Calculated properties

With r²SCAN, we obtain for the W5Mo3 (118) surface (P4/mmm, #123) a workfunction of 4.19 eV.
Calculations on the FeCo5Ga6 (100) surface (Immm, #71) with r²SCAN yield a workfunction of 4.74 eV.
With r²SCAN, we obtain for the Hf2NbMn8Al (11-20) surface (P3m1, #156) a workfunction of 3.90 eV.
Calculations on the (210) surface of Sc2Au (Pnma) with r²SCAN yield a workfunction of 3.71 eV.
With r²SCAN, we obtain for the Fe3Ni4 (107) surface (I4/mmm, #139) a workfunction of 4.91 eV.
With RPBE, we obtain for the PtCd2In (10-10) surface (P63/mmc, #194) a workfunction of 3.80 eV.
Calculations on the Hf6CoGa2 (10-10) surface (P-62m, #189) (treated as non-magnetic) with r²SCAN yield a workfunction of 4.09 eV.
Calculations on the (10-10) surface of Y3In (P63/mmc) with r²SCAN yield a workfunction of 3.52 eV.
With r²SCAN, we obtain for the Nb3Mo (210) surface (Fm-3m, #225) a workfunction of 3.94 eV.
Calculations on the DyCu2Ge2 (103) surface (I4/mmm, #139) with PBEsol yield a workfunction of 4.16 eV.
With r²SCAN, we obtain for the NbRhSi (012) surface (Pnma, #62) a workfunction of 4.34 eV.
With r²SCAN, we obtain for the (112) surface of NbNiGe (Pnma) (no spin) a workfunction of 4.65 eV.
With rev-vdW-DF2, we obtain for the (0001) surface of YIn2Se4 (R-3m) a workfunction of 4.39 eV.
With r²SCAN, we obtain for the (100) surface of AuIn3 (P42/n) a workfunction of 4.06 eV.
Calculations on the Ag4ZnGa (111) surface (Pnma, #62) with RPBE yield a workfunction of 4.04 eV.
Calculations on the Nb3Ga (110) surface (P42/n, #86) with r²SCAN yield a workfunction of 4.03 eV.
Calculations on the NiZnGa (312) surface (P42/mmc, #131) (treated as non-magnetic) with r²SCAN yield a workfunction of 4.32 eV.
Calculations on the (111) surface of LiRh2As (Fm-3m) with r²SCAN yield a workfunction of 3.10 eV.
With r²SCAN, we obtain for the TiNbOs (031) surface (Cmcm, #63) a workfunction of 3.76 eV.
With r²SCAN, we obtain for the Ta2WRe (331) surface (Fm-3m, #225) a workfunction of 4.44 eV.
Calculations on the TiOF (100) surface (P21/c, #14) with r²SCAN yield a workfunction of 3.12 eV.
Calculations on the ZrTiAl (10-13) surface (P63/mmc, #194) with r²SCAN+rVV10 yield a workfunction of 3.86 eV.
With r²SCAN, we obtain for the FeO (111) surface (C2/m, #12) a workfunction of 3.69 eV. When FeO (NaCl type, Fm-3m) is measured, the work function is 3.85 eV.
With r²SCAN, we obtain for the (001) surface of Rh5Ga6 (Immm) a workfunction of 4.70 eV.
With r²SCAN, we obtain for the (11-20) surface of ErPd3Zn2 (P63/mmc) a workfunction of 4.16 eV.
Calculations on the Mg2Ir (001) surface (I4/mmm, #139) with r²SCAN yield a workfunction of 3.15 eV.
With r²SCAN, we obtain for the Ti9C2O4 (01-11) surface (P-3c1, #165) a workfunction of 3.00 eV.
Calculations on the (201) surface of HfSb (P213) with r²SCAN yield a workfunction of 4.08 eV.
With r²SCAN, we obtain for the PrIrSn2 (105) surface (Immm, #71) a workfunction of 4.07 eV.
With r²SCAN, we obtain for the Hf6CN2 (0001) surface (P-31m, #162) a workfunction of 4.53 eV.
Calculations on the Zr2NiAs2 (11-28) surface (P63/mmc, #194) (treated as non-magnetic) with r²SCAN yield a workfunction of 3.85 eV.
With r²SCAN+rVV10, we obtain for the (100) surface of LaGa (C2/m) a workfunction of 2.66 eV.